crystal & space group & case & functional & remark & result \\
\hline
the gas-phase dissociative ionization e⁻ + MnBr(CO)5 → Mn(CO)5⁺ + Br + 2 e⁻ & - & - & r²SCAN-D4//ωB97X-D3(BJ) & not checked against measurements & E$_{th}$ (thermochemical, 0 K) 10.57 eV \\
TiBr$_2$_ad → TiBr_ad + Br_ad on TiSi$_2$(021) (C49 phase, Si termination, axes b > c > a) & - & - & RPBE//rev-vdW-DF2 & - & transition-state energy relative to the adsorbed reactant 0.02 eV \\
gaseous TaCl2(NMe2)3 & - & - & PBE0-D3(BJ) & - & r$_{min}$(Ta–Cl), centre to ligand 2.346 angstrom; d$_{max}$(Ta-Cl), center to ligand 2.428 angstrom; r$_{min}$(Ta–N), centre to ligand 1.942 angstrom; d$_{max}$(Ta-N), center to ligand 2.005 angstrom; IAO atomic charge at the Ta center 1.44 e; atoms-in-molecules (AIM) charge of the central Ta atom 2.63 e \\
reaction 7 AlH3(N(CH3)3)(g) + TiF4(g) → Al3Ti(s) + 4 AlH2F(g) + 7 N(CH3)3(g) + 13/2 H2(g) & - & - & r²SCAN+rVV10//rev-vdW-DF2 & this method missed its lab check, putting depositions too far uphill & electronic energy of reaction 3.09 eV; reaction free energy at 200 °C with each gas at 1 bar -3.41 eV; reaction free energy at 300 °C with each gas at 1 bar -4.64 eV; reaction free energy at 400 °C with each gas at 1 bar -5.88 eV \\
a regular Ge-Ge bond near the interface of GeO2 on Ge(001) & - & 1.1 Å into the Ge from interface 1, total charge 0, reaction: Ge-Ge + H2 → Ge-H + H-Ge & HISS & one path at one site in one model; the reactants have a lower arrangement; not checked against measurements & forward activation energy 2.44 eV; energy of reaction (final minus initial state) 0.59 eV \\
polar orthorhombic (Pca21) Hf0.5Zr0.5O2 with Y on 6.25% of the cation sites and compensating vacancies on 1.56% of the O sites & - & (111) film at +2% biaxial strain, one quasi-random Hf15Zr15Y2O63 cell, lowest unconstrained path found for polarization reversal in 32 formula units & PBEsol & not checked against measurements & polarization reversal barrier 18.3 meV per formula unit \\
otherwise H-terminated Si(001)-(2×1) & - & reaction SiH2Cl2(g) → SiH2Cl* + Cl* (dissociative adsorption; SiH2Cl goes to the As atom and Cl to the Si atom) at the two atoms of one dimer (bare Si and bare As), 2.36 nm² supercell & RPBE//r²SCAN+rVV10 & not checked against measurements & ΔE$_{ads}$ before reaction (negative if bound) 0.27 eV; reaction energy from separated reactants to product 0.43 eV \\
WOCl$_4$ adsorbed on the clean Ru(0001) surface & - & coverage 0.99 per nm², reacted: split into WOCl3 (on Ru) and Cl (on Ru), 1 W-Cl bond opened & r²SCAN+rVV10 & this method missed its lab check & energy of reactive adsorption from the gas phase, negative for exothermic adsorption -5.12 eV \\
bare tungsten(110) & - & MoCl5 adsorbed on a full inhibitor layer of ethanethiol (bound by EtSH → C2H5S* + ½ H2; 6.1 per nm²), surface cell area 1.48 nm², p = 10 Pa & transition-state theory on optB88-vdW//r²SCAN+rVV10 & not checked against measurements; each molecule is taken to wait as the bound ion; the adsorbed precursor is ionized, so this holds only at about one per cell; with estimated vibrations & log10 of the equilibrium fractional coverage by the intact molecule at 400 °C, ignoring reactions -2.1 \\
m-zirconia & - & complex formed by a substitutional N impurity at the O site and a H interstitial, charge -1, spin 1/2, on the O site with 3 Zr at a mean 2.09 Å, about C1 symmetry, nucleus: Zr with 7 O at 2.03 to 2.28 Å, 3.35 Å from the atom with the most spin & HSE06 & this charge is never the stable one & integrated spin magnetization in the atom's Voronoi volume 0.057 electrons; s-projected spin magnetization within the atom's PAW sphere 0.004 electrons; d-projected spin magnetization within the atom's PAW sphere 0.039 electrons \\
amorphous SiO$_2$ bearing 4.1 OH groups per square nanometer & - & C atom (in a molecule with no bond to the surface; bonded to H and 2 N) of intact adsorbed imidazole, surface coverage 0.69 nm⁻² & HSE06 ΔSCF on r²SCAN+rVV10 geometries & not checked against measurements; one small patch, and a learned potential made the glass; the surface is metastable, as it has a lower form & core-level C 1s binding-energy shift (relative to C bonded to H and 2 N in gaseous imidazole) -0.09 eV \\
*CCHCHCHC → *CCHCHCC + *H over Mo(110) & - & - & harmonic transition-state theory on rev-vdW-DF2 & this method missed its lab check on barriers & 200 °C forward rate constant, log10(k/s⁻¹) 7.7; 300 °C forward rate constant, log10(k/s⁻¹) 8.6; 400 °C forward rate constant, log10(k/s⁻¹) 9.3; lg(k$_{rev}$/s⁻¹) at 300 °C, site-normalised, unit coverages 4.2 \\
AlN(10-10), with one NH2 on each top Al and one H on each top N & - & etch step *Al + *NH2 + HF(g) → *Al-F + NH3(g) (HF turning NH2 into NH3), 0.93 nm² cell & transition-state theory on HSE06-D3(BJ)//r²SCAN+rVV10 & not checked against measurements; a higher saddle may lie on the way; the saddle covers only a later part of the step & log base 10 of the number of barrier crossings per second per open site from the gas at 250 °C and 1 Torr 5.0; log base 10 of the number of barrier crossings per second per open site from the gas at 600 °C and 1 Torr 3.8; barrier-crossing rate constant from the first point on the reaction path at 25 °C, expressed as log10(k/s⁻¹) 1.8; barrier-crossing rate constant from the first point on the reaction path at 250 °C, expressed as log10(k/s⁻¹) 6.5; barrier-crossing rate constant from the first point on the reaction path at 600 °C, expressed as log10(k/s⁻¹) 9.0 \\
germanium-I & - & B-vacancy complex, at the measured lattice, charge 0, spin 1/2, about Cs symmetry, nucleus: Ge with 4 Ge at 2.45 to 2.48 Å, 5.95 Å from the atom with the most spin, mean of 2 alike & DD-PBE0 on HSE06 geometries & sensitive to the k-mesh & integrated spin magnetization in the atom's Voronoi volume 0.026 electrons \\
half-Heusler MgNiSb & F-43m & - & TASK & not checked against measurements & ρ₀λ figure of merit in the constant-mean-free-path approximation 10.6 ×10⁻¹⁶ Ω m² \\
the reaction IrI3* → IrI2* + I* on Al/Ir-terminated IrAl(110) & - & - & rev-vdW-DF2 & - & Ir-I bond length in the transition state (breaking bond) 3.36 angstrom; ν‡ (magnitude of the imaginary frequency, fixed slab) 23 cm⁻¹; transition-state net Bader charge of the adsorbate -1.32 e; ZPE correction to the forward barrier 0.00 eV \\
Al3≡N• dangling bond near the Al$_2$O$_3$/Al$_{0.25}$Ga$_{0.75}$N(0001) interface & - & 1.1 Å into the Al0.25Ga0.75N from interface 2, the N face, (000-1), of Al0.25Ga0.75N against Al2O3, total charge 0, reaction: N• + H2 → N-H + H & LC-ωPBE & one path at one site in one model; the H2 is bound to the site; the released atom ends up bonded, not free; a doubtful saddle; no saddle lies above both ends; not checked against measurements & reverse reaction barrier 0.89 eV \\
reaction H2* → 2 H* on Ni/Si-terminated NiSi(111) precovered with 5.2 H per nm² & - & supercell area of 1.16 nm² & harmonic transition-state theory on RPBE//rev-vdW-DF2 & the layer rearranges into a higher form than its reference, and a lower one may exist; the search may have missed a lower arrangement of the layer; the reactant is unbound in this method, so this means little & 200 °C forward rate constant, log10(k/s⁻¹) 7.6; 300 °C forward rate constant, log10(k/s⁻¹) 8.6; 400 °C forward rate constant, log10(k/s⁻¹) 9.3 \\
zinc-blende GeSi & F-43m & interstitial H, ordered model, charge -1, no free-carrier scattering, 1e20 defects/cm³ & r²SCAN + T-matrix and Boltzmann transport & this method missed its lab check on dopants that give free carriers; the real, disordered material conducts heat much less well & κ$_L$ (300 K, massless defect, IFC perturbation only) 81.6 W/m-K \\
substitutional hydrogen on an oxygen site, H_O, in amorphous indium gallium zinc oxide (In:Ga:Zn = 2:3:1) & - & mean over 3 sites with 1 In + 2 Ga + 1 Zn around the site, Fermi level at the conduction band minimum, against ½O2 and ½H2 & HSE06 & a learned potential made the glass; not checked against measurements & E$_{form}$, charge state +1 3.42 eV \\
hexagonal LuRu$_3$B$_2$ & P6/mmm & cell and coordinates from the r²SCAN meta-GGA & LAK + Boltzmann transport with a constant mean free path & the same calculation in r2SCAN missed its lab check & apparent Hall density at T = 295 K based on the magnitude of the average R$_H$ 8.44 ×10²² cm⁻³; carrier Hall mobility normalised to a mean free path of 1 nm at 295 K 0.661 cm²/(V s) \\
the gas-phase reaction TaO(OiPr)3 → TaO(OH)(OiPr)2 + propene & - & - & ωB97M-V//PBE0-D3(BJ) & not checked against measurements & ΔrH(298 K) 71.8 kJ mol⁻¹; G(products) − G(reactants) at 298 K and 1 bar 14 kJ mol⁻¹; G(products) − G(reactants) at 500 K and 1 bar -28 kJ mol⁻¹; G(products) − G(reactants) at 700 K and 1 bar -70 kJ mol⁻¹ \\
regular Si-N bond near the interface of nitrided SiO2 on Si(001) & - & 1.5 Å into the amorphous SiO2 from interface 1, total charge 0, reaction: Si-N + H2O → Si-OH + H-N & RPBE + transition-state theory with a kT/h prefactor & one path at one site in one model; not checked against measurements & log10(k$_{forward}$ [s⁻¹]), ZPE included, at 125 °C -0.9; log10(k$_{forward}$ [s⁻¹]), ZPE included, at 400 °C 5.0; log10 k$_r$ (s⁻¹, ZPE-corrected, T = 125 °C) 2.5; log10 k$_r$ (s⁻¹, ZPE-corrected, T = 400 °C) 7.0 \\
interstitial C atom at the Σ9 (221)[1-10] symmetric tilt boundary of CsCl-structured RuAl & - & 1 solute atom per 0.80 nm² & PBEsol & not checked against measurements & Rice-Wang change in cleavage work per impurity atom (negative when embrittling), impurity left in place on cleavage -0.61 eV \\
diffusion of the interstitial H along the Σ3 (111)[1-10] symmetric tilt grain boundary in CsCl-type RhAl & - & - & RPBE & not checked against measurements & ΔE$_{seg}$ (reference: same defect in bulk RhAl, negative = segregation favored) -0.84 eV \\
gaseous SnF2 & - & name: tin difluoride & ωB97X-D3(BJ) & - & center–ligand internuclear distance R(Sn–F) 1.934 angstrom; F-Sn-F bond angle 96 deg \\
hexagonal molybdenum phosphide & P-6m2 & isolated [2-1-10] wire in vacuum, 0.83 nm in diameter,, 12 atoms per unit cell, composition Mo$_6$P$_6$ & RPBE on rescaled r²SCAN geometries & functionals differ widely on its moments & density of states at the Fermi level 0.718 states/(eV atom) \\
substitutional N at the O site in orthorhombic Hf$_{0.5}$Zr$_{0.5}$O$_2$ between TiN(111) electrodes with an excess of 5.6 O per nm² & - & in orthorhombic Hf$_{0.5}$Zr$_{0.5}$O$_2$, 4.0 Å from the outermost electrode plane at interface 1, site coordinated by 2 Hf and 1 Zr, 6.3×10¹³ cm⁻² & r2SCAN & one site in one model; the oxide holds a little charge at the Fermi level; only its sign was checked against measurements & Δφ$_{bn}$ (positive if EWF rises) 0.19 eV \\
bare β-Si3N4(0001) & - & surface N atom (bonded to 2 Si, and to C of the adsorbate; 0.3 Å below the adsorbate-free surface's top heavy atom; one of 3 alike) beside intact adsorbed pyridine, coverage 0.67 per nm² & PBEsol ΔSCF on r²SCAN+rVV10 geometries & its lab check passed, but had no case like this; the surface is metastable, as it has a lower form & N 1s binding energy (referenced to the vacuum level of the adsorbate-free surface, calibrated to one measured line) 403.08 eV; N 1s binding energy shift relative to the substrate peak 0.27 eV \\
a-In–Ga–Zn–O with cation ratio In:Ga:Zn = 1:3:6 & - & O atom (bonded to 1 Ga and 2 Zn; 3.00 Å from the defect) at an O vacancy (charge 0; the missing O was bonded to 2 Ga and 2 Zn; nearest metals Ga at 1.4 Å, Ga at 1.6 Å, Zn at 2.1 Å, Zn at 2.5 Å and Zn at 3.3 Å) & LAK on r²SCAN geometries & such values missed their lab check; a learned potential made the glass & ¹⁷O NMR quadrupolar coupling parameter C_Q 4.18 MHz \\
gallium-doped Al$_{0.75}$Sc$_{0.25}$N, hexagonal BN-like polymorph with planarity enforced, 8.33% cation-site doping & - & lattice-matched in plane to wurtzite (0001), biaxially strained by 0%, one SQS supercell (Al$_{32}$Sc$_{12}$Ga$_4$N$_{48}$) & PBEsol & not checked against measurements & energy relative to the wurtzite film 267.4 meV per formula unit \\
CCHCHCCCHC adsorbate on Ir(211) & - & - & optB88-vdW//rev-vdW-DF2 & the same calculation in rev-vdW-DF2 missed its lab check & formation energy referenced to gas-phase CH$_4$ and H$_2$ 7.65 eV \\